{"formula": "InGaZnO₄ (amorphous, quench rate = 270 K/ps)", "case": "O atom (bonded to 1 In and 3 Zn; 2.90 Å from the defect) at interstitial H (charge -1; as H on metal; nearest metals Zn at 1.7 Å, In at 1.9 Å, Zn at 2.6 Å, Ga at 2.8 Å and Ga at 3.0 Å)", "xc": "r²SCAN", "remark": "such values missed their lab check; a learned potential made the glass; usually not the lowest form at this charge", "¹⁷O quadrupolar coupling constant C_Q [MHz]": -2.32, "electric field gradient asymmetry parameter": 0.84}
{"formula": "quartz (SiO₂)", "sg": "P3₂21, #154", "case": "Au dopant on a Si site, charge 0, spin 1/2, about C1 symmetry, nucleus: Au with 4 O at 1.88 to 1.92 Å, part of the defect, 1.88 Å from the atom with the most spin", "xc": "DD-PBE0 on HSE06 geometries", "atomic spin population (Voronoi partitioning) [electrons]": 0.270}
{"formula": "CaSi", "sg": "Cmcm", "case": "Ca on Si's site paired with one Si vacancy", "xc": "RPBE", "remark": "not checked against measurements; uses lower magnetic states in which it wasn't relaxed", "pairing energy for Si vacancy and Ca on Si's site (positive = bound) [eV]": 1.01}
{"formula": "H interstitial in 1:3:2 (In:Ga:Zn) amorphous In-Ga-Zn oxide", "case": "charge +1, as a hydroxyl whose O is bonded to Zn at 1.97 Å, In at 2.11 Å, with the next O 1.89 Å from H", "xc": "r²SCAN", "remark": "a learned potential made the glass; this method's wavenumbers just missed their lab check", "harmonic O–H bond-stretching wavenumber [cm⁻¹]": 3352, "bond length d(O-H) [Å]": 0.984, "net Bader charge of H [e]": 0.62}